hexagonal YAgSn (P63mc), (10-10) face, 12.1 Å film / HSE06 (remark: doubtful: it includes the strain energy of another functional's geometry) / surface energy: 1.33 J/m2
orthorhombic Mg5VRh6 (Cmmm), (010) face, 19.4 Å film / PET-MAD-S 1.6 (machine-learned potential) / surface energy: 1.65 J/m2